DFT results

Compound, System, Functional, Remark, Result
gas-phase reaction SiCl3(NMe2) → SiHCl3 + MeN=CH2, -, ωB97M(2)//PBE0-D3(BJ), not checked against measurements, activation enthalpy at 298 K (one step) 323.7 kJ/mol
amorphous InGaZnO4 of low density (5.24 g/cm³), "O atom (bonded to 1 In and 2 Ga; 2.85 Å from the defect) at interstitial H (charge -1; as H on metal; nearest metals Ga at 1.6 Å, Zn at 2.4 Å, Zn at 2.4 Å, Zn at 2.8 Å and In at 3.0 Å)", r2SCAN, "not checked against measurements; a learned potential made the glass; usually not the lowest form at this charge; without the cell's charged background, about 0.2 eV higher per unit of positive charge; with the core hole its sign may differ", initial-state O 1s binding-energy shift (relative to its element's mean in the defect-free film) -0.21 eV; initial-state O 1s binding-energy shift (relative to the same atom without the defect) -0.16 eV